DFT results

Formula, Symmetry, Case, Method, Remark, Result
NiSi₂, "Fm3̄m, No. 225", "random substitution of silicon by phosphorus, 12.1 per 100 lattice sites, or 18% of the Si sites", r2SCAN on PBEsol geometries, -, "g(E_F), electronic density of states per atom at the Fermi level 0.30 states/(eV atom)"
amorphous phase of RuAl, -, melt-quenched, LDA on PBEsol geometries, one sample is partly crystalline; a learned potential made the glass, total DOS per atom at the Fermi energy 0.69 states/(eV atom); energy above the Pm-3m crystal 0.343 eV/atom
Cu, "Fm3̄m, No. 225", "random substitution of copper by aluminum, 2.9 per 100 lattice sites", LDA on PBEsol geometries, -, "g(E_F), electronic density of states per atom at the Fermi level 0.29 states/(eV atom)"
CoSi2, Fm-3m, "randomly placed Co vacancies, 5.8 per 100 lattice sites, or 17% of the Co sites", PBEsol, -, "g(E_F), electronic density of states per atom at the Fermi level 0.30 states/(eV atom)"
Ta, "Im3̄m, No. 229", "unsupported nanowire of diameter 0.65 nm with its axis along [100], made, 6 atoms per repeat", PBEsol + non-self-consistent spin-orbit coupling on rescaled r2SCAN geometries, -, "g(E_F), electronic density of states per atom at the Fermi level 1.51 states/(eV atom)"
CoSi, "P2₁3, No. 198", "freestanding 0.44 nm thick membrane with (100) surface orientation, made, 8 atomic layers, both faces Co/Si-terminated and cut 0.87 Å above the next Co/Si layer", r2SCAN, "the relaxation wasn't fully converged; magnetic here, unlike the bulk, perhaps spuriously; functionals differ widely on its moments", "g(E_F), electronic density of states per atom at the Fermi level 0.387 states/(eV atom)"